Calculated properties

According to GGA-PBEsol, a single Al adatom on Pt(111) under 1.5% of biaxial tension (remark: the same calculation in r2SCAN+rVV10 missed its lab check on metal adatoms) has an energy change on adsorbing an isolated atom on the surface (negative if bound) of -5.267 eV.